- interstitial O near the interface of amorphous SiO2 on amorphous InGaZnO4, 1.2 Å into the amorphous InGaZnO4 from interface 1, bonded to 1 In + 1 O at charge +2, bonded to 2 Ga + 1 In at charge -2: r2SCAN (remark: one site in one model; the glass itself may hold the carrier; the defect moves or rebonds away from this site; the same calculation in HSE06 missed its lab check) transition level above valence band of amorphous InGaZnO4 (+1/0) 0.37 eV
- interstitial Cl near the interface of amorphous Al2O3 on amorphous InGaZnO4, 0.9 Å into the amorphous InGaZnO4 from interface 1, bonded to 1 Ga + 1 Zn at charge +1, bonded to 1 Ga + 1 Zn at charge -1: r2SCAN (remark: one site in one model; one charge is only metastable; the glass itself may hold the carrier; includes a wider rearrangement of the stack; the defect moves or rebonds away from this site; not converged with the cell's size; the same calculation in HSE06 missed its lab check) transition level above valence band of amorphous InGaZnO4 (0/-1) -0.20 eV
- interstitial O atom in the vicinity of the a-HfO<sub>2</sub>/a-InGaZnO<sub>4</sub> interface, 5.9 Å into the amorphous InGaZnO4 from interface 2, bonded to 1 In + 1 O + 1 Zn at charge 0, bonded to 1 Ga + 1 In + 1 Zn at charge -2: HISS (remark: one site in one model; a metastable level in HSE06; the glass itself may hold the carrier; its depth differs with its charge; the same calculation in HSE06 missed its lab check) transition level above valence band of amorphous InGaZnO4 (0/-1) 3.13 eV